Computed values

| Crystal | Symmetry | System | Theory | Remark | Formation energy [eV] | lab value |
|---|---|---|---|---|---|---|
| palladium silicide | #189 | Va<sub>Si</sub><sup>×</sup> defect, most favorable of the nonequivalent Si sites, with pure Si as the reference for the removed atom | PBEsol on rescaled r2SCAN geometries | not checked against measurements | 2.95 | - |
| palladium | #225 | Va<sub>Pd</sub><sup>×</sup> defect | r2SCAN+rVV10 on rescaled r2SCAN geometries | not checked against measurements; run without spin, though r2SCAN would give the crystal moments | 1.35 | Pd (fcc, Fm-3m): vacancy formation energy 1.85 eV |